Simulation summary

| formula | case | functional | remark | standard reduction potential vs. SHE [V] |
|---|---|---|---|---|
| aqueous half-reaction [Ru(C2H3O2)(H2O)5]²⁺ + e⁻ ⇌ [Ru(C2H3O2)(H2O)5]⁺ | ligand, in any protonation state: acetate | r2SCAN-D4/SMD//B3LYP-D4 with 12 explicit outer waters | the method's mean absolute error on like measurements is 0.30 V; a structure keeps a stray imaginary mode | -0.32 |
| aqueous [FeCl2(H2O)4]⁺/[FeCl2(H2O)4] redox couple | - | r2SCAN-D4/SMD//B3LYP-D4 with no outer waters and a literature proton hydration energy | the same calculation in ωB97M-V/SMD missed its lab check; the method's mean absolute error on like measurements is 0.26 V | 0.30 |
| aqueous half-reaction [CrF(H2O)5]²⁺ + e⁻ ⇌ [CrF(H2O)5]⁺ | - | r2SCAN-D4/SMD//B3LYP-D4 with no outer waters and a literature proton hydration energy | the same calculation in ωB97M-V/SMD missed its lab check; the method's mean absolute error on like measurements is 0.26 V | -0.62 |
| the aqueous half-reaction [Sn(HPO4)(OH)4(H2O)]²⁻ + 2 H⁺ + 2 e⁻ ⇌ [Sn(HPO4)(OH)2]²⁻ + 3 H2O | ligand, in any protonation state: phosphate | ωB97M-V/C-PCM//B3LYP-D4 with no outer waters | the same calculation in ωB97M-V/SMD missed its lab check | 0.12 |
| aqueous half-reaction [Ir(NH3)6]⁴⁺ + e⁻ ⇌ [Ir(NH3)6]³⁺ | - | ωB97M-V/SMD//B3LYP-D4 with 12 explicit outer waters | the method's mean absolute error on like measurements is 0.19 V | 2.61 |
| aqueous half-reaction [Cu(OH)2(H2O)3] + H⁺ + e⁻ ⇌ [Cu(OH)(H2O)] + 3 H2O | - | PBE0-D3(BJ)/SMD//B3LYP-D4 with no outer waters | the same calculation in ωB97M-V/SMD missed its lab check; the method's mean absolute error on like measurements is 0.38 V | 1.01 |
| the aqueous half-reaction [Ce(OH)4(H2O)2] + H⁺ + e⁻ ⇌ [Ce(OH)3(H2O)3] | - | ωB97M-V/C-PCM//B3LYP-D4 with no outer waters | the same calculation in ωB97M-V/SMD missed its lab check | 0.85 |
| aqueous half-reaction [MoF2(OH)2(H2O)2] + e⁻ ⇌ [MoF2(OH)2(H2O)2]⁻ | - | LC-ωPBE-D3(BJ)/SMD//B3LYP-D4 with no outer waters and a literature proton hydration energy | the same calculation in ωB97M-V/SMD missed its lab check; the method's mean absolute error on like measurements is 0.44 V | -0.79 |
| the aqueous half-reaction [SnCl3(OH)2(H2O)]⁻ + 2 H⁺ + 2 e⁻ ⇌ [SnCl3]⁻ + 3 H2O | - | PBE0-D3(BJ)/SMD//B3LYP-D4 with no outer waters | the same calculation in ωB97M-V/SMD missed its lab check; the method's mean absolute error on like measurements is 0.38 V | 0.56 |
| aqueous half-reaction [MoCl4(H2O)2] + e⁻ ⇌ [MoCl4(H2O)2]⁻ | - | ωB97M-V/C-PCM//B3LYP-D4 with no outer waters and a literature proton hydration energy | the same calculation in ωB97M-V/SMD missed its lab check | 1.25 |
| aqueous half-reaction [Ru(OH)(H2O)5]²⁺ + e⁻ ⇌ [Ru(OH)(H2O)5]⁺ | - | PBE0-D3(BJ)/SMD//B3LYP-D4 with 12 explicit outer waters | the method's mean absolute error on like measurements is 0.19 V | -0.35 |
| the aqueous half-reaction [PtCl(OH)3(H2O)2] + 2 H⁺ + 2 e⁻ ⇌ [PtCl(OH)(H2O)2] + 2 H2O | - | PBE0-D3(BJ)/SMD//B3LYP-D4 with no outer waters | the same calculation in ωB97M-V/SMD missed its lab check; the method's mean absolute error on like measurements is 0.38 V | 1.10 |
| the aqueous half-reaction [VOF3(H2O)2] + H⁺ + e⁻ ⇌ [VF3(OH)(H2O)2] | - | ωB97M-V/SMD//B3LYP-D4 with 12 explicit outer waters | the method's mean absolute error on like measurements is 0.19 V; a species often fell apart among outer waters | 0.95 |
| the aqueous half-reaction [RuO4]⁻ + H2O + H⁺ + e⁻ ⇌ [RuO3(OH)(H2O)]⁻ | - | r2SCAN-D4/SMD//B3LYP-D4 with no outer waters | the same calculation in ωB97M-V/SMD missed its lab check; the method's mean absolute error on like measurements is 0.26 V | 0.63 |
| aqueous half-reaction [VOF3(H2O)2] + e⁻ ⇌ [VOF3(H2O)]⁻ + H2O | - | PBE0-D3(BJ)/SMD//B3LYP-D4 with no outer waters and a literature proton hydration energy | the same calculation in ωB97M-V/SMD missed its lab check; the method's mean absolute error on like measurements is 0.38 V | 1.02 |
| the aqueous half-reaction [Pd(OH)4(H2O)2] + 2 H⁺ + 2 e⁻ ⇌ [Pd(OH)2(H2O)2] + 2 H2O | - | ωB97M-V/SMD//B3LYP-D4 with no outer waters | this method missed its lab check; the method's mean absolute error on like measurements is 0.49 V | 1.66 |
| aqueous half-reaction [MoCl(OH)3(H2O)2] + H⁺ + e⁻ ⇌ [MoCl(OH)2(H2O)3] | - | ωB97M-V/C-PCM//B3LYP-D4 with no outer waters | the same calculation in ωB97M-V/SMD missed its lab check | -0.38 |
| aqueous half-reaction [Co(C2H8N2)(H2O)4]³⁺ + e⁻ ⇌ [Co(C2H8N2)(H2O)4]²⁺ | ligand, in any protonation state: ethylenediamine | PBE0-D3(BJ)/SMD//B3LYP-D4 with 12 explicit outer waters | the method's mean absolute error on like measurements is 0.19 V | 1.38 |
| the aqueous half-reaction [VO3Cl]²⁻ + H2O + H⁺ + e⁻ ⇌ [VOCl(OH)3]²⁻ | - | ωB97M-V/SMD//B3LYP-D4 with 12 explicit outer waters | the method's mean absolute error on like measurements is 0.19 V | 0.70 |
| aqueous half-reaction [Ru(C2H3N3)(H2O)5]³⁺ + e⁻ ⇌ [Ru(C2H3N3)(H2O)5]²⁺ | ligand, in any protonation state: 1,2,4-triazole | r2SCAN-D4/SMD//B3LYP-D4 with 12 explicit outer waters | the method's mean absolute error on like measurements is 0.30 V | -0.02 |
| aqueous half-reaction [Ir(OH)2(H2O)4]²⁺ + e⁻ ⇌ [Ir(OH)2(H2O)4]⁺ | - | LC-ωPBE-D3(BJ)/SMD//B3LYP-D4 with no outer waters and a literature proton hydration energy | the same calculation in ωB97M-V/SMD missed its lab check; the method's mean absolute error on like measurements is 0.44 V | 1.03 |
| aqueous half-reaction [MoO2F2(OH)]⁻ + H2O + e⁻ ⇌ [MoOF2(OH)3]²⁻ | - | ωB97M-V/C-PCM//B3LYP-D4 with no outer waters and a literature proton hydration energy | the same calculation in ωB97M-V/SMD missed its lab check | -0.60 |
| the aqueous half-reaction [Cu(C3H6NO3)(H2O)4]⁺ + e⁻ ⇌ [Cu(C3H6NO3)(H2O)2] + 2 H2O | ligand, in any protonation state: L-serinate | LC-ωPBE-D3(BJ)/SMD//B3LYP-D4 with no outer waters and a literature proton hydration energy | the same calculation in ωB97M-V/SMD missed its lab check; the method's mean absolute error on like measurements is 0.44 V; a structure keeps a stray imaginary mode | 0.24 |
| the aqueous half-reaction [MoO2(H2O)4]²⁺ + H⁺ + e⁻ ⇌ [MoO(OH)(H2O)4]²⁺ | - | PBE0-D3(BJ)/SMD//B3LYP-D4 with 12 explicit outer waters | the method's mean absolute error on like measurements is 0.19 V | 0.33 |